Formula; Case; Theory; Remark; ΔΔE_ads vs. clean surface (positive = weaker binding) [eV]
MoCp2Cl2 adsorbed on Mo(110) precovered with 14.3 Zn per nm²; 1.75 nm² cell; r2SCAN+rVV10//rev-vdW-DF2; "the same calculation in rev-vdW-DF2 missed its lab check on clean surfaces; an adsorbed state may be short-lived; it may split as it lands; the clean surface was searched harder than the layer; it binds differently on the clean surface"; 2.09
Al atom adsorbed on Rh(111) at an Al precoverage of 11.4 nm⁻²; 1.57 nm² cell; r2SCAN+rVV10//rev-vdW-DF2; "the same calculation in rev-vdW-DF2 missed its lab check on clean surfaces; the surface itself rearranges; the layer has a lower arrangement that the search missed; the search may have missed a lower arrangement of the layer; the slab's lower magnetic state isn't used; the clean surface's cell may differ in width"; -0.02
chd adsorbed on Ir(111) precovered with 1.9 (Cp) per nm²; 1.61 nm² cell, chd: 1,3-cyclohexadiene; RPBE//rev-vdW-DF2; "the same calculation in rev-vdW-DF2 missed its lab check on clean surfaces; the layer has a lower arrangement that the search missed; the clean surface's cell may differ in width"; 0.60
CHOH adsorbed at Ru(0001) with 3.1 nm⁻² of pre-adsorbed Me-amd; 1.59 nm² cell, Me-amd: N,N'-dimethylacetamidinate; RPBE//rev-vdW-DF2; "the same calculation in rev-vdW-DF2 missed its lab check on clean surfaces; an adsorbed state may be short-lived; the clean surface's cell may differ in width"; 0.83